DFT-r2SCAN run on hexagonal Al2Mg (P63/mmc, #194) finished: 450 nm reflectance = 85 %, 550 nm reflectance = 85 %, 633 nm reflectance = 86 %, 650 nm reflectance = 86 %
DFT-r2SCAN run on BaSrYBiO6 (P222) finished: valence-band separation Ev1 − Ev2 = 0.00 eV
DFT-r2SCAN run on hexagonal ordered Mg0.5Zn1.5Pt (P6/mmm, #191) finished: real part of the dielectric constant at a wavelength of 633 nm = -9.5, imaginary permittivity ε″ at 633 nm = 14
r²SCAN+rVV10 run on monoclinic GaLa4AsSe2 (P2/m, #10) finished: mean Bader atomic volume of lanthanum = 24.0 Å^3, mean Bader atomic volume of gallium = 35.6 Å^3, mean Bader atomic volume of arsenic = 35.1 Å^3, mean Bader atomic volume of selenium = 34.1 Å^3